Calculated properties

r2SCAN predicts that Na5PaS5 (C2/m) has a volume of 24.6 Å³ per atom.